Calculated properties

Within ωB97M-V//ωB97X-D3(BJ), the gas-phase dissociative electron attachment e⁻ + ScCl3(AsH3) → ScCl3⁻ + AsH3 (remark: not checked against measurements) is found to have a thermochemical onset at 0 K of -1.16 eV.
the gas-phase ion-pair formation e⁻ + Zr(OMe)2 → Zr(OMe)⁺ + OCH3⁻ + e⁻ was studied in CCSD(T)//ωB97X-D3(BJ) (remark: not checked against measurements; a ground state's spin is unsure), where its thermochemical onset at 0 K equals 9.51 eV.